crystal; case; functional; remark; highest fluorine atomic spin population (Hirshfeld); Hirshfeld spin population on the bis(trimethylsilyl)amido ligand
gaseous SiF3(hmds)⁻; doublet, anion of: (bis(trimethylsilyl)amino)trifluorosilane; ωB97X-D3(BJ); the ion is at best metastable; 0.11; 0.11